Calculated properties

| Crystal | Symmetry | Case | Theory | Remark | Result |
|---|---|---|---|---|---|
| an extra Zn atom in amorphous AlN | - | charge 0, mean over cells' lowest sites | r²SCAN | this method missed its lab check; a learned potential made the glass | NN distance around Zn 1.96 angstrom |
| CCHCHCHC adsorbed on Si-terminated hexagonal MoSi2(10-11) | - | - | r²SCAN+rVV10//rev-vdW-DF2 | the same calculation in rev-vdW-DF2 missed its lab check | energy of formation from CH4(g) and H2(g) 6.42 eV |
| decomposition of adsorbed Co(CO)3(NO) to adsorbed Co(CO)3 and adsorbed NO on the Co(0001) surface | - | - | RPBE//rev-vdW-DF2 | this method puts whole depositions too far uphill; a ligand is bound by another atom than usual | reaction energy relative to isolated adsorbed species, without coadsorbate interactions -0.29 eV |
| asymmetric 53° grain boundary (12 -10 -2 3)/(-4 -6 10 13) in hcp Ru with interstitial C | - | stability rank 3 (of 123 sites, from the most stable down) by ML interatomic potential, 0.77 solute atoms per nm² of area | PBEsol + Landauer transport | the same calculation in r2SCAN missed its lab check on pure metals' clean boundaries | segregation-induced change in GB specific resistance -0.007 fΩ m²; RA product 0.781 fΩ m²; mean electron reflection probability, (12 -10 -2 3)-grain side 51.6 %; mean electron reflection probability, (-4 -6 10 13)-grain side 58.8 %; area-normalized Landauer conductance 0.7071 ×10¹⁵ S/m² |
| parallel bilayer of MgCl2 on H-MoTe2 in AbA BcA stacking | - | bottom-up stacking notation, uppercase anions, strained into a commensurate 1×1 cell | rev-vdW-DF2 | not checked against measurements | VBM energy with the top-side vacuum level set to zero -4.957 eV; CBM vs. vacuum (top surface) -3.888 eV |
| rock-salt MgO | - | H(i) defect, net charge -1 e | HSE06 | - | H self-force constant (same in all directions) 10.7 eV/Å² |
| In_i in amorphous Si2N2O | - | charge +3 e, most stable site in each amorphous cell, cell-averaged | r²SCAN | a learned potential made the glass; the guest binds to a flaw of the glass in some cells | q_Bader(In) 1.82 e; total spin magnetic moment 0 μB |
| fcc Ir | Fm-3m | Y on Ir's site | GGA-PBEsol | this method missed its lab check | defect relaxation volume 7.5 Å3; slope of the defect formation energy versus biaxial strain in the (111) plane (tensile positive) -269 meV/%; strain derivative of the defect formation energy under uniaxial tension along [100] -78 meV/% |
| the gas-phase dissociative ionization e⁻ + Ir(hfac)(C2H4) → Ir(C2H4) + hfac⁺ (rearranged) + 2 e⁻ | - | hfac: hexafluoroacetylacetonato | ωB97M-V//ωB97X-D3(BJ) | not checked against measurements | thermodynamic threshold energy at 0 K 13.90 eV |
| a-Al2O3 with a surface OH coverage of 7.2 per nm² | - | 3-hexyne adsorbed, 1.11 nm² surface unit cell | rev-vdW-DF2//r²SCAN+rVV10 | not checked against measurements; includes a surface proton's move; one patch of a glass that a learned potential made; the slab has a lower form | molecular ΔE_ads (negative for binding) -0.70 eV |
| CuAu-type InGaAs2 | - | (C(As)–C(As)) defect complex, In and Ga in alternate (001) planes (the real alloy is mostly random), charge +2, atom: C with 1 C at 1.26 Å and 1 Ga at 2.09 Å, part of the defect | PBEsol ΔSCF on r²SCAN geometries | such values missed their lab check; one k-point can split like atoms by about 0.3 eV | C 1s BE shift referenced to the carbon-on-arsenic defect with charge -1 1.38 eV |
| rupture by HF in an aqueous medium of the silicon-silicon bond in the Si(SiH3)(SnH3)(OH)-SiH3 cluster used to model SiGeSn | - | associative attack at 1 molar etchant, with 3 more water molecules included explicitly | ωB97M-V/C-PCM//B3LYP-D4 | this method missed its lab check; a structure keeps a stray imaginary mode | Gibbs free energy of activation ΔG‡ at 25 °C for the greatest climb from the reactants or any previously reached minimum 109.0 kJ mol⁻¹; per-bond log10 TST rate (rate in s⁻¹) for 1 M etchant at T = 25 °C -6.3 |
| (0001) face of alpha-quartz SiO2 bearing 9.7 fluorine atoms per square nanometer | - | etch step (*O)SiF3 + HF(g) + HF(g) → *OH + HF(g) + SiF4(g) (HF breaking the last Si-O back bond, with a second HF as the proton's relay; once the site has reacted with 1 HF), 1.44 nm² supercell | HSE06-D3(BJ)//r²SCAN+rVV10 | one edge is a state of the slab's back; the saddle covers only a later part of the step | theoretical E_gap (thin slab, incl. surface states, TS) 7.36 eV |
| HfSiO4 on Si(001) | - | O atom (bonded to 2 Si at 1.61 to 1.64 Å with an angle of 134°; 0.8 Å into the amorphous HfSiO4 from the interface) in a stack | r²SCAN ΔSCF on HSE06 geometries | atoms' shifts narrowly missed their lab check; one small model of the interface | O 1s binding energy shift relative to the average inside the amorphous HfSiO4 0.56 eV |
| surface reaction Mo(HCl)(NH)Cl2(ads) → Mo(NH)Cl2(ads) + HCl(ads) on Mo/N-terminated β-Mo2N(001) | - | - | rev-vdW-DF2 | this method puts whole depositions too far uphill | reaction energy relative to isolated adsorbed species, without coadsorbate interactions -0.10 eV |
| bare Mo(110) | - | surface Mo atom (bonded to H and 10 Mo, and to C of the adsorbate; level with the adsorbate-free surface's top heavy atom; one of 2 alike) beside reacted SiMe2(NMe2)2 (split into C5H15N2Si (on Mo) and CH3 (on Mo)), coverage 0.89 per nm² | PBEsol ΔSCF on r²SCAN+rVV10 geometries | its lab check passed, but had no case like this; other products may be lower | Mo 3d5/2 core-level binding energy relative to E_F (calibrated against one experimental peak) 227.72 eV; ΔBE(Mo 3d5/2) vs. the substrate peak -0.17 eV |